Simulation summary

| crystal | case | functional | remark | result |
|---|---|---|---|---|
| Ge(001) surface with a 2×1 surface unit cell and Cl termination | reaction H2(g) + Cl* → H* + HCl(g) (exchange with a surface group; the two bonds swap partners) at a surface Sn atom next to Ge, surface cell area 2.56 nm² | r²SCAN+rVV10 | not checked against measurements | activation barrier (from the adsorbed state) 1.62 eV; transition-state energy (relative to the separated reactants) 1.59 eV; reverse barrier (from the adsorbed products) 1.07 eV; overall barrier (largest rise from any state to a later one, desorption included) 1.62 eV |
| bare TiN(100) against amorphous SiO<sub>2</sub> terminated by 4.1 OH per nm² | initial uptake of bis(tert-butylimido)bis(dimethylamido)molybdenum after the inhibitor butylphosphonic acid (100 Pa; a full layer wherever it stays), partial pressure of the precursor: 10 Pa | transition-state theory on r²SCAN+rVV10 (no better than guessing on published processes) | this method missed its lab check on sticking probabilities; first steps on ideal surfaces, not a film's selectivity; one patch of a glass that a learned potential made; the slab has a lower form; this approach missed its lab check on selectivity; uptake on SiO2 is rough; uptake on TiN(100) is rough | log10 of the uptake rate on TiN(100) over that on SiO2 (150 °C) -110.7; log10 of the uptake rate on TiN(100) over that on SiO2 (250 °C) -89.6; log10 of the uptake rate on TiN(100) over that on SiO2 (350 °C) -75.2 |